| crystal | space group | case | theory | result |
|---|---|---|---|---|
| orthorhombic C7H8Br2Pd | Pnma | - | r2SCAN+SOC | magnitude of the valence-band spin splitting 0.00 meV; valence-band spin-splitting constant 0.00 eV Å; CB spin splitting 0.00 meV; CB spin-splitting coefficient α 0.00 eV Å |
| La5YAu6 | Immm | - | r²SCAN | heat of formation -0.8 eV per atom |
| triclinic CdGe2O5 | P-1 | - | r²SCAN | stiffness coefficient c45 14.4 GPa; stiffness coefficient c46 5.9 GPa; stiffness coefficient c56 15.1 GPa |
| tetragonal SrPt2GeSi | P4/nmm | - | r²SCAN | incompressibility 112 GPa |
| monoclinic Mg3Fe3(AsO4)4 | P21/c | - | r2SCAN+U | effective electron mass at 17° to the ab-plane normal 0.44 m_0; effective electron mass in the b direction 0.45 m_0; electron m* at 17° relative to the a axis 0.47 m_0 |
| cubic MgPt6Sb | Fm-3m | - | r²SCAN | spectral reflectance R(λ) at 450 nm 58 %; spectral reflectance R(λ) at 550 nm 59 %; spectral reflectance R(λ) at 633 nm 54 %; spectral reflectance R(λ) at 650 nm 53 % |
| rhombohedral Na4OsH6 | R-3c | - | r²SCAN | average volume per atom 12 Å3/atom |
| triclinic C7H8O2S | P-1 | - | r2SCAN+rVV10 shifted to the HSE06 gap | direct absorption edge (α = 1 μm⁻¹) 3.60 eV; theoretical blueshift of the absorption onset from the bandgap 0.05 eV; direct absorption edge (α = 10 μm⁻¹) 3.85 eV; α_dir(589 nm) 0.00 per μm; η_max of an ideal 0.5 μm thick solar cell (direct transitions only) 0.8 % |
| Sc5AgAl4 | P4/mmm | - | r²SCAN | imaginary dielectric function ε2 (interband only) at 0.5 eV 39; imaginary dielectric function ε2 (interband only) at 0.75 eV 30; imaginary dielectric function ε2 (interband only) at 1 eV 27; imaginary dielectric function ε2 (interband only) at 1.25 eV 26; imaginary dielectric function ε2 (interband only) at 1.5 eV 31; imaginary dielectric function ε2 (interband only) at 2 eV 25 |
| hexagonal Tb3WO6(BO3) | P63 | - | r²SCAN | rigidity modulus 67.3 GPa; Young modulus 174 GPa; Poisson's ratio 0.29; mass density 8.11 g/cm3; K 141 GPa; universal anisotropy 0.05 |
| monoclinic CsPN2 | C2/c | - | r²SCAN | distance between the nearest phosphorus and nitrogen atoms 1.66 Å; distance between the nearest cesium and nitrogen atoms 3.29 Å |
| trigonal CsPbInBr6 | P312 | - | r2SCAN+rVV10 | ab-plane hole mass 18 m_0; hole mass parallel to the c-axis 24 m_0 |
| SrCuSn3 | I4mm | - | r²SCAN | Cu quadrupolar coupling magnitude 6.04 MHz; highest nuclear quadrupole resonance frequency of copper 3.02 MHz |
| cubic YScRhPd | F-43m | - | r²SCAN | average volume per atom 19 Å3/atom |
| Ba2ZnAs2 | Cmc21 | - | r2SCAN+rVV10 | average net Bader charge per Ba atom 1.31 e; average net Bader charge per Zn atom 0.31 e; average net Bader charge per As atom -1.47 e |
| K2Yb2BiP | P4mm | - | r2SCAN+SOC | bandgap (r2SCAN, SOC included) 0.00 eV |
| hexagonal KCoP3O9 | P-6c2 | - | HSE06 | theoretical VBM–CBM gap 5.1 eV |
| Mg3Ag4Ga4 | C2/m | - | r²SCAN | average net Bader charge per Mg atom 1.59 e; average net Bader charge per Ag atom -0.69 e; average net Bader charge per Ga atom -0.50 e |
| trigonal Y7Co6Sn23 | P-3m1 | 119Sn Mössbauer spectroscopy | r²SCAN | mean isomer shift δ with respect to CaSnO3 or SnO2 2.13 mm/s |
| RuZn13 | C2/m | - | r²SCAN | heat of formation -0.1 eV per atom |
| monoclinic CeCoPa2O8 | P2/m | - | r2SCAN+U | per-atom electron population of the occupied Pa(6d) states 1.5; barycentre of the filled part of the Pa 6d band referenced to the valence band edge Ev -3.72 eV; per-atom electron population of the occupied Pa(5f) states 1.5; barycentre of the filled part of the Pa 5f band referenced to the valence band edge Ev -2.11 eV; per-atom electron population of the occupied O(2p) states 4.7; barycentre of the filled part of the O 2p band referenced to the valence band edge Ev -2.50 eV |
| LaPdSn2 | Cmcm | - | r²SCAN | La 5d partial density of states at the Fermi level per eV per La atom 0.62; La 4f partial density of states at the Fermi level per eV per La atom 0.095; Pd 4d partial density of states at the Fermi level per eV per Pd atom 0.22; Sn 5s partial density of states at the Fermi level per eV per Sn atom 0.045; Sn 5p partial density of states at the Fermi level per eV per Sn atom 0.28 |
| orthorhombic MnSeO4 (manganese(II) selenate) | Pmn21 | - | r2SCAN+U | stiffness coefficient c11 124 GPa; stiffness coefficient c12 49.8 GPa; stiffness coefficient c13 52.1 GPa; stiffness coefficient c22 101 GPa; stiffness coefficient c23 40.1 GPa; stiffness coefficient c33 113 GPa |
| Y2Pd4CuAs3 | P-4m2 | - | r²SCAN | distance between the nearest palladium and arsenic atoms 2.38 Å; distance between the nearest palladium and copper atoms 2.48 Å; distance between the nearest yttrium and arsenic atoms 3.14 Å |